First-principles data

Formula & Symmetry & System & Functional & Result \\
\hline
Mo₃Si & No. 223 & carbon interstitial (Cᵢ), most favorable position, C surrounded by 1 Si and 1 Mo atoms & r²SCAN & closest C-Si contact 1.74 Å; closest C-Mo contact 1.92 Å; distance from C to the nearest ideal Si lattice site 1.19 Å \\
NiSi & Pnma & Al-C pair (Al on Si's site and C off-centre on a vacant Ni site), MnP type structure, 96-site supercell, 4.11 Å apart, on lattice sites 4.09 Å apart, sharing 1 host neighbour, C beside 4 Si and 1 Ni & r²SCAN & closest C-Si contact 1.89 Å; off-center displacement of C 0.91 Å \\